Computed values

Sr3CaSe4 (Cmmm) / r2SCAN+rVV10 / average on-site harmonic force constant for strontium: 83 N/m / average on-site harmonic force constant for calcium: 64 N/m / average on-site harmonic force constant for selenium: 78 N/m
HgF₂ (Fm3̄m) / r²SCAN / average on-site harmonic force constant for mercury: 121 N/m / average on-site harmonic force constant for fluorine: 69 N/m
NiInGaF₆ (P312) / r2SCAN+U / average on-site harmonic force constant for nickel: 237 N/m / average on-site harmonic force constant for indium: 23 N/m / average on-site harmonic force constant for gallium: 360 N/m / average on-site harmonic force constant for fluorine: 122 N/m
CaF2-type PtAl₂ / r²SCAN / average on-site harmonic force constant for platinum: 167 N/m / average on-site harmonic force constant for aluminum: 113 N/m
Al₂CS (P4̄m2) / r²SCAN / average on-site harmonic force constant for aluminum: 226 N/m / average on-site harmonic force constant for carbon: 289 N/m / average on-site harmonic force constant for sulfur: 182 N/m
C₈H₁₀Mn₃N₈O₁₀ (P2₁/c) / r2SCAN+rVV10 / average on-site harmonic force constant for manganese: 143 N/m / average on-site harmonic force constant for carbon: 817 N/m / average on-site harmonic force constant for oxygen: 435 N/m / average on-site harmonic force constant for nitrogen: 649 N/m / average on-site harmonic force constant for hydrogen: 261 N/m
rhombohedral LaWN₃ / r²SCAN / average on-site harmonic force constant for lanthanum: 142 N/m / average on-site harmonic force constant for tungsten: 501 N/m / average on-site harmonic force constant for nitrogen: 239 N/m
CrO₃ (Ama2) / r2SCAN+rVV10 / average on-site harmonic force constant for chromium: 943 N/m / average on-site harmonic force constant for oxygen: 300 N/m
La₂Mo₂O₇ (I4₁/a) / r2SCAN+U / average on-site harmonic force constant for lanthanum: 198 N/m / average on-site harmonic force constant for molybdenum: 373 N/m / average on-site harmonic force constant for oxygen: 168 N/m
ZnSn(BO₃)₂ (R3̄) / r²SCAN / average on-site harmonic force constant for zinc: 120 N/m / average on-site harmonic force constant for tin: 423 N/m / average on-site harmonic force constant for boron: 623 N/m / average on-site harmonic force constant for oxygen: 348 N/m
HfTi₂S₆ (P3̄1m) / r2SCAN+rVV10 / average on-site harmonic force constant for hafnium: 192 N/m / average on-site harmonic force constant for titanium: 139 N/m / average on-site harmonic force constant for sulfur: 135 N/m
MgFe(SeO₄)₂ (I4̄m2) / r2SCAN+U / average on-site harmonic force constant for magnesium: 73 N/m / average on-site harmonic force constant for iron: 110 N/m / average on-site harmonic force constant for selenium: 947 N/m / average on-site harmonic force constant for oxygen: 270 N/m